DFT results

amorphous ternary oxide containing indium and zinc in a mole ratio of 1 to 1, O atom (neighbours In at 2.07 Å (which has 5 O), In at 2.21 Å (6 O), In at 2.26 Å (6 O), In at 2.51 Å (5 O); 2.67 Å from the defect) at an O vacancy (charge 0; the missing O was bonded to 4 In; nearest metals In at 1.4 Å, In at 2.0 Å, In at 2.4 Å, In at 2.5 Å and Zn at 3.3 Å), broadened by 1 eV, energy scale aligned to the experimental peak of ZnO by r²SCAN with half a core hole (remark: not checked against measurements; a learned potential made the glass) -> absolute height of the 1st of 3 peaks in the oxygen K-edge absorption spectrum 0.88 Mb, O K-edge XAS intensity at the top of peak 2 of 3 (as a cross section) 0.98 Mb, oxygen K-edge X-ray absorption cross section at peak 3 of 3 0.45 Mb
a-InGaZnO₄ (low density, 5.53 g/cc), O atom (neighbours Ga at 1.76 Å (which has 4 O), Ga at 1.79 Å (4 O)), defect-free quenched configuration #5, spectral broadening 1 eV, measured ZnO peak used as the energy calibration standard by r²SCAN with half a core hole (remark: not checked against measurements; a learned potential made the glass) -> absolute height of the 1st of 2 peaks in the oxygen K-edge absorption spectrum 1.07 Mb, O K-edge XAS intensity at the top of peak 2 of 2 (as a cross section) 1.12 Mb
amorphous ternary oxide containing gallium and zinc in a mole ratio of 1 to 5, O atom (neighbours Zn at 1.93 Å (which has 4 O), Zn at 2.01 Å (5 O), Zn at 2.04 Å (4 O), Zn at 2.08 Å (4 O)), defect-free quenched configuration #4, spectral broadening 1 eV, measured ZnO peak used as the energy calibration standard by LAK with a full core hole on r²SCAN geometries (remark: not checked against measurements; a learned potential made the glass) -> absolute height of the 1st of 2 peaks in the oxygen K-edge absorption spectrum 0.93 Mb, O K-edge XAS intensity at the top of peak 2 of 2 (as a cross section) 0.65 Mb
In-Ga-Zn oxide (amorphous, 3:1:2 metal atomic ratio), O atom (of a hydroxyl; neighbours In at 2.21 Å (which has 5 O), In at 2.26 Å (6 O), In at 2.37 Å (6 O); H at 0.966 Å; 0.97 Å from the defect) at interstitial H (charge +1; as a hydroxyl; nearest metals Ga at 2.7 Å, In at 2.8 Å, In at 2.8 Å, In at 2.8 Å and Zn at 2.9 Å), broadened by 1 eV, energy scale aligned to the experimental peak of ZnO by LAK with a full core hole on r²SCAN geometries (remark: not checked against measurements; a learned potential made the glass; includes a lasting rearrangement of the glass) -> absolute height of the 1st of 3 peaks in the oxygen K-edge absorption spectrum 1.28 Mb, O K-edge XAS intensity at the top of peak 2 of 3 (as a cross section) 0.70 Mb, oxygen K-edge X-ray absorption cross section at peak 3 of 3 0.54 Mb
In-Ga-Zn oxide (amorphous, 5:1:3 metal atomic ratio), O atom (neighbours Ga at 1.82 Å (which has 4 O), Zn at 1.99 Å (4 O), In at 2.10 Å (5 O); 2.57 Å from the defect) at an O vacancy (charge +2; the missing O was bonded to 2 In and 1 Ga; nearest metals In at 1.4 Å, In at 2.5 Å, Zn at 2.9 Å, Ga at 3.0 Å and Zn at 3.3 Å), broadened by 1 eV, energy scale aligned to the experimental peak of ZnO by r²SCAN with half a core hole (remark: not checked against measurements; a learned potential made the glass; includes a lasting rearrangement of the glass) -> absolute height of the 1st of 4 peaks in the oxygen K-edge absorption spectrum 0.97 Mb, O K-edge XAS intensity at the top of peak 2 of 4 (as a cross section) 1.05 Mb, oxygen K-edge X-ray absorption cross section at peak 3 of 4 0.74 Mb, photoabsorption cross-section σ at O K-edge peak 4 of 4 0.53 Mb
amorphous ternary oxide containing gallium and zinc in a mole ratio of 2 to 1, O atom (of a hydroxyl; neighbours Ga at 1.88 Å (which has 4 O), Ga at 1.93 Å (5 O); H at 0.973 Å; 0.97 Å from the defect) at interstitial H (charge +1; as a hydroxyl; nearest metals Ga at 2.5 Å, Ga at 2.6 Å, Ga at 2.7 Å, Zn at 2.9 Å and Ga at 2.9 Å), broadened by 1 eV, energy scale aligned to the experimental peak of ZnO by LAK with a full core hole on r²SCAN geometries (remark: not checked against measurements; a learned potential made the glass; includes a lasting rearrangement of the glass) -> absolute height of the 1st of 3 peaks in the oxygen K-edge absorption spectrum 1.33 Mb, O K-edge XAS intensity at the top of peak 2 of 3 (as a cross section) 1.36 Mb, oxygen K-edge X-ray absorption cross section at peak 3 of 3 0.44 Mb
amorphous ternary oxide containing indium and gallium in a mole ratio of 2 to 1, O atom (neighbours Ga at 1.83 Å (which has 5 O), In at 2.03 Å (5 O), In at 2.14 Å (5 O)), defect-free quenched configuration #4, spectral broadening 1 eV, measured ZnO peak used as the energy calibration standard by LAK with a full core hole on r²SCAN geometries (remark: not checked against measurements; a learned potential made the glass) -> absolute height of the 1st of 4 peaks in the oxygen K-edge absorption spectrum 0.82 Mb, O K-edge XAS intensity at the top of peak 2 of 4 (as a cross section) 0.90 Mb, oxygen K-edge X-ray absorption cross section at peak 3 of 4 0.72 Mb, photoabsorption cross-section σ at O K-edge peak 4 of 4 0.35 Mb
amorphous ternary oxide containing indium and zinc in a mole ratio of 2 to 1, O atom (of a hydroxyl; neighbours In at 2.22 Å (which has 6 O), In at 2.25 Å (6 O), In at 2.37 Å (6 O); H at 0.983 Å; 0.98 Å from the defect) at interstitial H (charge +1; as a hydroxyl; nearest metals In at 2.7 Å, In at 2.8 Å, Zn at 2.8 Å, In at 2.9 Å and In at 3.1 Å), broadened by 1 eV, energy scale aligned to the experimental peak of ZnO by LAK with a full core hole on r²SCAN geometries (remark: not checked against measurements; a learned potential made the glass) -> absolute height of the 1st of 2 peaks in the oxygen K-edge absorption spectrum 1.12 Mb, O K-edge XAS intensity at the top of peak 2 of 2 (as a cross section) 1.23 Mb
amorphous ternary oxide containing gallium and zinc in a mole ratio of 1 to 2, O atom (neighbours Ga at 1.83 Å (which has 4 O), Zn at 1.92 Å (4 O), Zn at 1.98 Å (5 O), Zn at 2.47 Å (5 O)), defect-free quenched configuration #4, spectral broadening 1 eV, measured ZnO peak used as the energy calibration standard by LAK with a full core hole on r²SCAN geometries (remark: not checked against measurements; a learned potential made the glass) -> absolute height of the 1st of 3 peaks in the oxygen K-edge absorption spectrum 1.10 Mb, O K-edge XAS intensity at the top of peak 2 of 3 (as a cross section) 0.95 Mb, oxygen K-edge X-ray absorption cross section at peak 3 of 3 0.42 Mb
In-Ga-Zn oxide (amorphous, 2:1:3 metal atomic ratio), O atom (neighbours Ga at 1.88 Å (which has 4 O), Zn at 2.00 Å (4 O), In at 2.14 Å (5 O), In at 2.38 Å (6 O)), defect-free quenched configuration #7, spectral broadening 1 eV, measured ZnO peak used as the energy calibration standard by r²SCAN with half a core hole (remark: not checked against measurements; a learned potential made the glass) -> peak photoabsorption cross section in the single-peaked O K-edge spectrum 1.42 Mb
amorphous In-Ga-Zn oxide (In:Ga:Zn = 1:3:2), O atom (of a hydroxyl; neighbours Zn at 2.03 Å (which has 4 O), In at 2.22 Å (5 O), Ga at 2.27 Å (5 O); H at 0.975 Å; 0.98 Å from the defect) at interstitial H (charge +1; as a hydroxyl; nearest metals Zn at 2.2 Å, Zn at 2.4 Å, In at 2.6 Å, Zn at 2.6 Å and Ga at 2.9 Å), 1 eV broadening, energy scale calibrated to ZnO's measured peak by r²SCAN with a full core hole (remark: not checked against measurements; a learned potential made the glass) -> absolute height of the 1st of 2 peaks in the oxygen K-edge absorption spectrum 1.06 Mb, O K-edge XAS intensity at the top of peak 2 of 2 (as a cross section) 1.13 Mb
In-Ga-Zn oxide (amorphous, 10:1:1 metal atomic ratio), O atom (neighbours In at 2.12 Å (which has 6 O), In at 2.15 Å (5 O), In at 2.20 Å (6 O), In at 2.27 Å (5 O)), defect-free quenched configuration #7, spectral broadening 1 eV, measured ZnO peak used as the energy calibration standard by r²SCAN with half a core hole (remark: not checked against measurements; a learned potential made the glass) -> absolute height of the 1st of 2 peaks in the oxygen K-edge absorption spectrum 1.21 Mb, O K-edge XAS intensity at the top of peak 2 of 2 (as a cross section) 0.93 Mb
amorphous ternary oxide containing indium and zinc in a mole ratio of 5 to 1, O atom (neighbours In at 2.08 Å (which has 5 O), In at 2.11 Å (5 O), In at 2.27 Å (6 O), In at 2.27 Å (5 O)), defect-free quenched configuration #2, spectral broadening 1 eV, measured ZnO peak used as the energy calibration standard by LAK with a full core hole on r²SCAN geometries (remark: not checked against measurements; a learned potential made the glass) -> absolute height of the 1st of 3 peaks in the oxygen K-edge absorption spectrum 1.16 Mb, O K-edge XAS intensity at the top of peak 2 of 3 (as a cross section) 0.79 Mb, oxygen K-edge X-ray absorption cross section at peak 3 of 3 0.64 Mb
In-Ga-Zn oxide (amorphous, 1:4:1 metal atomic ratio), O atom (neighbours Ga at 1.83 Å (which has 4 O), Ga at 1.90 Å (5 O), Zn at 2.20 Å (5 O)), 1 eV broadening applied, energies calibrated with the experimental ZnO peak, for defect-free quenched realization 4 after reorganising to a lower-energy structure by r²SCAN with a full core hole (remark: not checked against measurements; a learned potential made the glass) -> absolute height of the 1st of 3 peaks in the oxygen K-edge absorption spectrum 1.44 Mb, O K-edge XAS intensity at the top of peak 2 of 3 (as a cross section) 0.62 Mb, oxygen K-edge X-ray absorption cross section at peak 3 of 3 0.61 Mb
In-Ga-Zn oxide (amorphous, 2:2:1 metal atomic ratio), O atom (neighbours Ga at 1.83 Å (which has 4 O), Ga at 1.84 Å (4 O), In at 2.27 Å (6 O)), defect-free quenched configuration #8, spectral broadening 1 eV, measured ZnO peak used as the energy calibration standard by r²SCAN with half a core hole (remark: not checked against measurements; a learned potential made the glass) -> absolute height of the 1st of 4 peaks in the oxygen K-edge absorption spectrum 0.69 Mb, O K-edge XAS intensity at the top of peak 2 of 4 (as a cross section) 0.96 Mb, oxygen K-edge X-ray absorption cross section at peak 3 of 4 1.14 Mb, photoabsorption cross-section σ at O K-edge peak 4 of 4 0.53 Mb
amorphous ternary oxide containing indium and zinc in a mole ratio of 1 to 2, O atom (neighbours Zn at 1.92 Å (which has 4 O), Zn at 2.13 Å (5 O), In at 2.19 Å (6 O), In at 2.24 Å (5 O)), defect-free quenched configuration #4, spectral broadening 1 eV, measured ZnO peak used as the energy calibration standard by LAK with a full core hole on r²SCAN geometries (remark: not checked against measurements; a learned potential made the glass) -> absolute height of the 1st of 4 peaks in the oxygen K-edge absorption spectrum 0.99 Mb, O K-edge XAS intensity at the top of peak 2 of 4 (as a cross section) 0.55 Mb, oxygen K-edge X-ray absorption cross section at peak 3 of 4 0.62 Mb, photoabsorption cross-section σ at O K-edge peak 4 of 4 0.40 Mb
In-Ga-Zn oxide (amorphous, 3:2:1 metal atomic ratio), O atom (neighbours In at 2.07 Å (which has 5 O), In at 2.16 Å (5 O), In at 2.17 Å (5 O), In at 2.30 Å (5 O)), defect-free quenched configuration #6, spectral broadening 1 eV, measured ZnO peak used as the energy calibration standard by LAK with a full core hole on r²SCAN geometries (remark: not checked against measurements; a learned potential made the glass) -> absolute height of the 1st of 2 peaks in the oxygen K-edge absorption spectrum 1.11 Mb, O K-edge XAS intensity at the top of peak 2 of 2 (as a cross section) 0.89 Mb
In-Ga-Zn oxide (amorphous, 3:1:1 metal atomic ratio), O atom (of a hydroxyl; neighbours In at 2.18 Å (which has 6 O), In at 2.21 Å (6 O), In at 2.44 Å (6 O); H at 0.994 Å; 0.99 Å from the defect) at interstitial H (charge +1; as a hydroxyl; nearest metals Zn at 2.2 Å, In at 2.4 Å, In at 2.6 Å, Ga at 2.6 Å and In at 2.9 Å), broadened by 1 eV, energy scale aligned to the experimental peak of ZnO by r²SCAN with a full core hole (remark: not checked against measurements; a learned potential made the glass) -> absolute height of the 1st of 3 peaks in the oxygen K-edge absorption spectrum 0.87 Mb, O K-edge XAS intensity at the top of peak 2 of 3 (as a cross section) 1.29 Mb, oxygen K-edge X-ray absorption cross section at peak 3 of 3 0.42 Mb
amorphous ternary oxide containing indium and gallium in a mole ratio of 3 to 1, O atom (neighbours Ga at 2.10 Å (which has 5 O), In at 2.20 Å (5 O), In at 2.21 Å (5 O), In at 2.21 Å (6 O)), defect-free quenched configuration #8, spectral broadening 1 eV, measured ZnO peak used as the energy calibration standard by r²SCAN with half a core hole (remark: not checked against measurements; a learned potential made the glass) -> absolute height of the 1st of 3 peaks in the oxygen K-edge absorption spectrum 1.33 Mb, O K-edge XAS intensity at the top of peak 2 of 3 (as a cross section) 1.00 Mb, oxygen K-edge X-ray absorption cross section at peak 3 of 3 0.93 Mb
amorphous ternary oxide containing gallium and zinc in a mole ratio of 1 to 1, O atom (neighbours Ga at 1.85 Å (which has 4 O), Zn at 1.95 Å (4 O), Zn at 1.98 Å (4 O)), 1 eV broadening applied, energies calibrated with the experimental ZnO peak, for defect-free quenched realization 2 after reorganising to a lower-energy structure by r²SCAN with half a core hole (remark: not checked against measurements; a learned potential made the glass) -> absolute height of the 1st of 3 peaks in the oxygen K-edge absorption spectrum 1.03 Mb, O K-edge XAS intensity at the top of peak 2 of 3 (as a cross section) 1.02 Mb, oxygen K-edge X-ray absorption cross section at peak 3 of 3 0.66 Mb
amorphous In-Ga oxide (In:Ga = 1:2), O atom (neighbours Ga at 1.82 Å (which has 4 O), Ga at 1.87 Å (4 O), In at 2.14 Å (5 O)), defect-free, quenched sample 7, 1 eV broadening, energy scale calibrated to ZnO's measured peak by LAK with a full core hole on r²SCAN geometries (remark: not checked against measurements; a learned potential made the glass) -> absolute height of the 1st of 4 peaks in the oxygen K-edge absorption spectrum 0.92 Mb, O K-edge XAS intensity at the top of peak 2 of 4 (as a cross section) 1.07 Mb, oxygen K-edge X-ray absorption cross section at peak 3 of 4 0.89 Mb, photoabsorption cross-section σ at O K-edge peak 4 of 4 0.60 Mb
Ga₂O₃ (amorphous), O atom (neighbours Ga at 1.85 Å (which has 4 O), Ga at 1.87 Å (4 O), Ga at 1.93 Å (4 O)), defect-free quenched configuration #6, spectral broadening 1 eV, measured ZnO peak used as the energy calibration standard by r²SCAN with a full core hole (remark: not checked against measurements; a learned potential made the glass) -> absolute height of the 1st of 3 peaks in the oxygen K-edge absorption spectrum 1.14 Mb, O K-edge XAS intensity at the top of peak 2 of 3 (as a cross section) 1.41 Mb, oxygen K-edge X-ray absorption cross section at peak 3 of 3 0.49 Mb
In-Ga-Zn oxide (amorphous, 2:1:2 metal atomic ratio), O atom (neighbours Zn at 1.90 Å (which has 4 O), In at 2.04 Å (6 O), In at 2.08 Å (5 O)), defect-free quenched configuration #5, spectral broadening 1 eV, measured ZnO peak used as the energy calibration standard by r²SCAN with half a core hole (remark: not checked against measurements; a learned potential made the glass) -> absolute height of the 1st of 4 peaks in the oxygen K-edge absorption spectrum 1.00 Mb, O K-edge XAS intensity at the top of peak 2 of 4 (as a cross section) 0.97 Mb, oxygen K-edge X-ray absorption cross section at peak 3 of 4 0.88 Mb, photoabsorption cross-section σ at O K-edge peak 4 of 4 0.38 Mb
In-Ga-Zn oxide (amorphous, 4:1:1 metal atomic ratio), O atom (neighbours In at 2.10 Å (which has 6 O), In at 2.13 Å (6 O), In at 2.18 Å (5 O), In at 2.39 Å (4 O); 3.07 Å from the defect) at an O vacancy (charge 0; the missing O was bonded to 4 In; nearest metals In at 1.9 Å, In at 2.2 Å, In at 2.3 Å, In at 2.7 Å and In at 3.9 Å), broadened by 1 eV, energy scale aligned to the experimental peak of ZnO by r²SCAN with half a core hole (remark: not checked against measurements; a learned potential made the glass) -> peak photoabsorption cross section in the single-peaked O K-edge spectrum 1.40 Mb
In-Ga-Zn oxide (amorphous, 2:3:1 metal atomic ratio), O atom (neighbours Ga at 1.82 Å (which has 5 O), Ga at 1.86 Å (5 O), In at 2.07 Å (5 O); 3.01 Å from the defect) at an O vacancy (charge 0; the missing O was bonded to 1 In and 2 Ga; nearest metals Ga at 1.6 Å, Ga at 1.6 Å, In at 2.3 Å, Ga at 3.5 Å and Ga at 3.8 Å), broadened by 1 eV, energy scale aligned to the experimental peak of ZnO by r²SCAN with a full core hole (remark: not checked against measurements; a learned potential made the glass) -> absolute height of the 1st of 3 peaks in the oxygen K-edge absorption spectrum 0.77 Mb, O K-edge XAS intensity at the top of peak 2 of 3 (as a cross section) 0.79 Mb, oxygen K-edge X-ray absorption cross section at peak 3 of 3 0.78 Mb
amorphous ternary oxide containing gallium and zinc in a mole ratio of 5 to 1, O atom (of a hydroxyl; neighbours Ga at 1.84 Å (which has 4 O), Ga at 1.95 Å (5 O); H at 0.977 Å; 0.98 Å from the defect) at interstitial H (charge +1; as a hydroxyl; nearest metals Ga at 2.4 Å, Ga at 2.4 Å, Ga at 2.8 Å, Zn at 2.9 Å and Ga at 3.0 Å), broadened by 1 eV, energy scale aligned to the experimental peak of ZnO by r²SCAN with half a core hole (remark: not checked against measurements; a learned potential made the glass) -> absolute height of the 1st of 3 peaks in the oxygen K-edge absorption spectrum 1.28 Mb, O K-edge XAS intensity at the top of peak 2 of 3 (as a cross section) 1.05 Mb, oxygen K-edge X-ray absorption cross section at peak 3 of 3 0.46 Mb
amorphous ternary oxide containing indium and zinc in a mole ratio of 1 to 5, O atom (neighbours Zn at 1.98 Å (which has 4 O), Zn at 2.01 Å (4 O), Zn at 2.02 Å (4 O), Zn at 2.14 Å (4 O), Zn at 2.24 Å (4 O); 2.37 Å from the defect) at an O vacancy (charge +2; the missing O was bonded to 4 Zn; nearest metals Zn at 1.7 Å, Zn at 2.4 Å, Zn at 2.7 Å, Zn at 2.9 Å and In at 3.1 Å), broadened by 1 eV, energy scale aligned to the experimental peak of ZnO by LAK with a full core hole on r²SCAN geometries (remark: not checked against measurements; a learned potential made the glass; includes a lasting rearrangement of the glass) -> absolute height of the 1st of 2 peaks in the oxygen K-edge absorption spectrum 1.20 Mb, O K-edge XAS intensity at the top of peak 2 of 2 (as a cross section) 0.45 Mb
In₂O₃ (amorphous), O atom (neighbours In at 2.09 Å (which has 5 O), In at 2.18 Å (6 O), In at 2.22 Å (6 O), In at 2.27 Å (6 O)), defect-free quenched configuration #7, spectral broadening 1 eV, measured ZnO peak used as the energy calibration standard by LAK with a full core hole on r²SCAN geometries (remark: not checked against measurements; a learned potential made the glass) -> absolute height of the 1st of 3 peaks in the oxygen K-edge absorption spectrum 1.12 Mb, O K-edge XAS intensity at the top of peak 2 of 3 (as a cross section) 0.80 Mb, oxygen K-edge X-ray absorption cross section at peak 3 of 3 0.82 Mb